{"compound": "CoSn8", "space_group": "#189", "method": "r²SCAN+rVV10", "calculated band gap [eV]": 0.00}
{"compound": "AgV2Se4", "space_group": "P3m1", "method": "r²SCAN+rVV10", "calculated band gap [eV]": 0.00}